Computed values

Formula	Space group	System	Method	Remark	Result	experiment
(0001)-oriented hcp terbium surface	-	5.8 Å thick film	GGA-PBEsol	not the ground state; doubtful: the run may have ended in a false, metastable or unconverged electronic or spin state	density of electronic states g(E) within roughly 0.2 eV on either side of the Fermi level 2.548 states/eV per atom; near-E_F spin polarization -17.24 %; max. atomic spin moment m_s 6.939 Bohr magnetons	-
CuCo	R-3m	-	GGA-PBEsol	-	net magnetization 0.80 μB/atom	-
ilmenite-type ZnSiO3	R-3	-	PBE0@PBE	-	calculated E_gap 6.64 eV	-
Sn2P2IBr	Cm	-	PBE0@PBE	-	calculated E_gap 1.55 eV	-
Ga3As2Sb	Imm2	-	r²SCAN	-	V/N 24.7 A^3/atom	-
WMoSe2Te2	Pmn21	-	PET-OMat-S+D3(BJ) (machine-learned potential)	-	softest optical mode frequency at q = 0 (negative if unstable) 21.07 cm⁻¹	-
(100)-oriented B11 CuTi surface	-	6.3 Å thick film	PET-MAD-S 1.6 (machine-learned potential)	-	E_surf 2.35 J/m2	-
NiPd2Co	P-6m2	-	r²SCAN	-	net magnetization 0.87 μB/atom	-
ordered Hf0.5Ti0.5	C2/m	-	WC	-	density of electronic states g(E) within roughly 0.4 eV on either side of the Fermi level 1.147 states/eV per atom	-
Na5AgO2Te	P4/mmm	-	GGA-PBE	-	lattice constant a 4.739 Å; c 8.902 Å	-
Li2AgCd	F-43m	(100) surface, 4.6 Å film	GGA-PBEsol	-	mean nearest-neighbour (NN) spacing 2.780 Å; slab thickness d between the centres of the outermost atoms 3.221 Å; min. internuclear distance 2.746 Å	-
(010)-oriented MoTi surface	Cmmm	11.5 Å thick film	WC	-	density of electronic states g(E) within roughly 0.2 eV on either side of the Fermi level 1.109 states/eV per atom	-
ordered In0.5Ga0.5Se	-	Hg_In in a sheet, 1 out of 8	GGA-PBEsol	doubtful	electron work function 5.33 eV	-
(0001)-oriented InScO3 surface	R-3	19.4 Å thick film	GGA-PBEsol	doubtful: it includes the strain energy of another functional's geometry	E_surf 1.18 J/m2	-
A15 AlMo3	-	Ga_Al, 1 out of 8	RPBE	doubtful: it includes the strain energy of another functional's geometry	substitution energy E_sub 0.35 eV	-
(110)-oriented zincblende tantalum carbide surface	-	5.0 Å thick film	DFT-LDA	-	electron work function 4.29 eV	TaC (Fm-3m): work function 3.8 eV